First-principles data

With r2SCAN, we obtain for Ba2ZnSn2 (C2/m) a barium 5p occupation number per atom of 6.0, an occupied Ba 5p band center relative to the Fermi level of -14.19 eV, a zinc 3d occupation number per atom of 10, an occupied Zn 3d band center relative to the Fermi level of -7.72 eV, a tin 5s occupation number per atom of 1.7 and an occupied Sn 5s band center relative to the Fermi level of -7.26 eV.
With r2SCAN+rVV10, we obtain for Bi3InSe6 (Cmc2_1) an E_hull of 68 meV per atom, a cohesive energy of the solid of 3.08 eV atom⁻¹, a crystal density of 7.08 g/cm^3 and a DFT+SOC formation energy of -0.344 eV atom⁻¹.
Calculations on NaCSO3Cl3·H2O (P2_1/c) with HSE06 yield a calculated smallest direct gap of 6.40 eV and a calculated energy gap including spin-orbit interaction of 6.28 eV.
With r2SCAN+rVV10, we obtain for Rb2VSe2S (C2/m) a hole mass along the b-axis of 1.6 m₀ and a hole effective mass at 2° from the c axis of 27 m₀.
Calculations on RuCuZn2 (P4/mmm) with r2SCAN yield an enthalpy of formation of -0.14 eV atom⁻¹.
With r2SCAN+rVV10, we obtain for rock-salt terbium antimonide a bulk modulus B_0 of 67 GPa.
Calculations on Sr6As3N (P21/c) with r2SCAN+rVV10 yield a C11 of 64.1 GPa, a C12 of 33.5 GPa, a C13 of 27.7 GPa, a C22 of 80.5 GPa, a C23 of 26.4 GPa and a C33 of 66.1 GPa.
Calculations on Tl2SiSe2S (C2/m) with r2SCAN+rVV10 yield an enthalpy of formation of -0.61 eV atom⁻¹.
Calculations on Cu5(SeO3)4Cl2 (P2_1/c) with r2SCAN yield a Pugh's ratio B/G of 1.89, a compressional wave velocity of 3.85 km s⁻¹, a transverse wave speed c_T of 2.14 km s⁻¹, an average sound speed v_avg of 2.39 km s⁻¹, a θ_D of 288 K and a theoretical minimum κ_L of 0.75 W/m·K.
With r2SCAN+rVV10, we obtain for LaZnBi2 (I4/mmm) (remark: elastically unstable) a crystal density of 9.31 g/cm^3.
With HSE06, we obtain for NaPmBr4 (P2/m) (remark: 4f levels left out) a calculated smallest direct gap of 4.21 eV.
With r2SCAN, we obtain for Hf3Rh4 (R-3) a hafnium 5d occupation number per atom of 2.8, an occupied Hf 5d band center relative to the Fermi level of -3.20 eV, a rhodium 4d occupation number per atom of 8.3 and an occupied Rh 4d band center relative to the Fermi level of -3.09 eV.
With r2SCAN, we obtain for Ti2Ni3In2 (R-3m) a DOS at E_F of 0.42 per eV per atom.
With r2SCAN, we obtain for Hf4ZnGa11 (P4mm) an ε_2^inter(3 eV) of 24 and an ε_2^inter(5 eV) of 11.
With r2SCAN, we obtain for YHfAg6 (Pmm2) a spectral reflectance R(λ) at 450 nm of 45 %, a spectral reflectance R(λ) at 550 nm of 54 %, a spectral reflectance R(λ) at 633 nm of 56 % and a spectral reflectance R(λ) at 650 nm of 56 %.
Calculations on BaCr2S3 (Cmcm) with r2SCAN yield an enthalpy of formation of -1.27 eV atom⁻¹.